monoclinic Te2O5 (ditellurium pentoxide) (P2_1)
functional: r2SCAN
volumetric mass density: 5.62 g/cm^3
E_hull (compound itself excluded from the hull): -9 meV atom⁻¹
crystal binding energy relative to isolated atoms: 3.68 eV atom⁻¹
measured: density = 5.69 g/cm³

orthorhombic BiNbO4 (bismuth niobate) (Pnna)
functional: PBEsol
volumetric mass density: 7.33 g/cm^3
E_hull (compound itself excluded from the hull): 6 meV atom⁻¹
measured: BiNbO4 (phase not stated): density = 7.297 g/cm³ (from XRD lattice parameters)

orthorhombic NbTa16Al7O48 (Cmmm)
functional: r2SCAN
volumetric mass density: 8.39 g/cm^3
E_hull (compound itself excluded from the hull): 50 meV atom⁻¹
crystal binding energy relative to isolated atoms: 7.13 eV atom⁻¹

orthorhombic Ga3InN4 (Pmn2_1)
functional: r2SCAN
volumetric mass density: 6.39 g/cm^3
E_hull (compound itself excluded from the hull): 18 meV atom⁻¹
crystal binding energy relative to isolated atoms: 4.23 eV atom⁻¹

hexagonal NbC (niobium carbide) (P6_3/mmc)
functional: r2SCAN
volumetric mass density: 7.77 g/cm^3
E_hull (compound itself excluded from the hull): 21 meV atom⁻¹
crystal binding energy relative to isolated atoms: 7.65 eV atom⁻¹
DOS at E_F: 0.24 per eV per atom
measured: NbC (Fm-3m): cohesive energy = 384 kcal/mol, or 8.33 eV per atom; NbC (face-centred cubic, Fm-3m): density = 7.8 g/cm³

triclinic HfY13Ge7Se7 (P-1)
functional: HSE06
volumetric mass density: 5.84 g/cm^3
E_hull (compound itself excluded from the hull): 21 meV atom⁻¹

monoclinic Ac2Pb2O7 (P2_1)
functional: r²SCAN+rVV10
volumetric mass density: 9.42 g/cm^3
E_hull (compound itself excluded from the hull): 55 meV atom⁻¹
crystal binding energy relative to isolated atoms: 5.39 eV atom⁻¹

PbSb2O6-type CaSb2O6 (P-31m)
functional: r2SCAN
volumetric mass density: 5.23 g/cm^3
E_hull (compound itself excluded from the hull): -78 meV atom⁻¹
crystal binding energy relative to isolated atoms: 4.76 eV atom⁻¹

cubic lanthanum aluminate
functional: r2SCAN
volumetric mass density: 6.54 g/cm^3
E_hull (compound itself excluded from the hull): -67 meV atom⁻¹
crystal binding energy relative to isolated atoms: 6.82 eV atom⁻¹
measured: LaAlO3 (perovskite, R-3c): density = 6.532 g/cm³ (from unit-cell volume)

YAg5Te4 (P-1)
functional: r²SCAN+rVV10
volumetric mass density: 7.22 g/cm^3
crystal binding energy relative to isolated atoms: 3.46 eV atom⁻¹

tetragonal SnAlGaMgN4 (I-4)
functional: r2SCAN
volumetric mass density: 5.00 g/cm^3
E_hull (compound itself excluded from the hull): 35 meV atom⁻¹
crystal binding energy relative to isolated atoms: 4.61 eV atom⁻¹

MgSbTe2I (R-3m)
functional: rev-vdW-DF2
volumetric mass density: 5.43 g/cm^3
E_hull (compound itself excluded from the hull): 13 meV atom⁻¹

FeSi-type SnRh
functional: r2SCAN
volumetric mass density: 10.75 g/cm^3
E_hull (compound itself excluded from the hull): 27 meV atom⁻¹
crystal binding energy relative to isolated atoms: 4.81 eV atom⁻¹
DOS at E_F: 0.22 per eV per atom

tetragonal PbSr7S8 (P4/mmm)
functional: r²SCAN+rVV10
volumetric mass density: 4.12 g/cm^3
E_hull (compound itself excluded from the hull): 3 meV atom⁻¹
crystal binding energy relative to isolated atoms: 4.85 eV atom⁻¹

rhombohedral ScCu2YO4 (R-3m)
functional: optB86b-vdW
volumetric mass density: 4.79 g/cm^3
E_hull (compound itself excluded from the hull): 47 meV atom⁻¹

rhombohedral Ce6SrO12 (R-3)
functional: r2SCAN
volumetric mass density: 6.34 g/cm^3
E_hull (compound itself excluded from the hull): 35 meV atom⁻¹
crystal binding energy relative to isolated atoms: 6.78 eV atom⁻¹
DOS at E_F: 1.16 per eV per atom

tetragonal Al21CuS32 (P-4m2)
functional: r²SCAN+rVV10
volumetric mass density: 2.82 g/cm^3
E_hull (compound itself excluded from the hull): 9 meV atom⁻¹
crystal binding energy relative to isolated atoms: 4.59 eV atom⁻¹

monoclinic In2RbTe4 (C2/m)
functional: r²SCAN+rVV10
volumetric mass density: 5.28 g/cm^3
E_hull (compound itself excluded from the hull): 47 meV atom⁻¹
crystal binding energy relative to isolated atoms: 2.92 eV atom⁻¹

TaMoTe4 (Pmma)
functional: r²SCAN+D4
volumetric mass density: 8.21 g/cm^3
E_hull (compound itself excluded from the hull): 22 meV atom⁻¹
DOS at E_F: 0.51 per eV per atom

Re3B (C2/m), no spin
functional: r2SCAN
volumetric mass density: 19.16 g/cm^3
crystal binding energy relative to isolated atoms: 7.43 eV atom⁻¹
DOS at E_F: 0.504 per eV per atom
measured: Re3B (Cmcm): density = 19.355 g/cm³ (X-ray)

MnSiTe3 (R-3)
functional: r2SCAN
volumetric mass density: 5.23 g/cm^3
E_hull (compound itself excluded from the hull): 5 meV atom⁻¹
crystal binding energy relative to isolated atoms: 3.24 eV atom⁻¹
DOS at E_F: 0.43 per eV per atom

cubic NbPbF7 (Pa-3)
functional: r2SCAN
volumetric mass density: 6.35 g/cm^3
E_hull (compound itself excluded from the hull): -68 meV atom⁻¹
crystal binding energy relative to isolated atoms: 4.83 eV atom⁻¹

rhombohedral Th5Cs2Sb6 (R-3m)
functional: r²SCAN+rVV10
volumetric mass density: 6.99 g/cm^3
E_hull (compound itself excluded from the hull): 37 meV atom⁻¹
crystal binding energy relative to isolated atoms: 4.80 eV atom⁻¹
DOS at E_F: 0.55 per eV per atom

tetragonal Ba5Ti3O12 (P4/nmm)
functional: r²SCAN+rVV10
volumetric mass density: 5.87 g/cm^3
E_hull (compound itself excluded from the hull): 23 meV atom⁻¹
crystal binding energy relative to isolated atoms: 6.22 eV atom⁻¹